Calculations on In3Ni2Y3 (P-62m) with DFT-r2SCAN yield an unscreened Drude plasma energy of 3.74 eV, a lowest unscreened intraband plasma energy over electric-field directions of 2.89 eV, an energy of the lowest plasmon mode of 13.24 eV, a LSPR quality factor −ε′/ε″ (λ = 633 nm) of 0.19, an αs (opaque sample) of 40 % and a fraction of daylight transmitted by a 10-nm-thick film of 28 %.
With DFT-r2SCAN, we obtain for AgIn4Sn (Fddd) an unscreened Drude plasma energy of 7.27 eV, a lowest unscreened intraband plasma energy over electric-field directions of 6.94 eV, an energy of the lowest plasmon mode of 11.22 eV, a LSPR quality factor −ε′/ε″ (λ = 633 nm) of 2.0, an αs (opaque sample) of 13 % and a fraction of daylight transmitted by a 10-nm-thick film of 15 %.